Simulation summary

We ran rSCAN on the (11-20) face of rhombohedral ordered Si0.5Ge0.5 [No. 166] (7.9 Å layer with hydrogen surface passivation) (remark: doubtful: it includes the strain energy of another functional's geometry) and found that its surface energy γ relative to the bulk crystal and gas-phase H2 is 0.205 J/m².
When the (11-20) face of hexagonal-diamond Ge [No. 194] (10.0 Å layer with hydrogen surface passivation) is calculated with DFT (r2SCAN) (remark: doubtful: it includes the strain energy of another functional's geometry), the surface energy γ relative to the bulk crystal and gas-phase H2 is 0.371 J/m².
When the (110) surface of 3C-SiC [F-43m] (15.4 Å film, hydrogen-capped) is calculated with DFT (PBEsol), the surface energy γ relative to the bulk crystal and gas-phase H2 is -0.034 J/m².
When the (0001) face of hexagonal diamond Si [No. 194] (12.7 Å layer with hydrogen surface passivation) is calculated with DFT (PBEsol) (remark: doubtful: it includes the strain energy of another functional's geometry), the surface energy γ relative to the bulk crystal and gas-phase H2 is 0.122 J/m².
When the (100) face of orthorhombic ordered Sn0.5Ge0.5 [No. 51] (4.3 Å layer with hydrogen surface passivation) is calculated with DFT (LDA) (remark: doubtful: it includes the strain energy of another functional's geometry), the surface energy γ relative to the bulk crystal and gas-phase H2 is 0.327 J/m².